Computed values

PET-OMat-S (machine-learned potential) predicts that a Zn-on-Pt substitution in B20 PtAl [P2₁3] (substitution level 1/16) has a substitution energy E_sub of 1.79 eV.
HISS gives Pb₆Te₃SeS₂ [Pmmm] a computed E_g of 0.67 eV.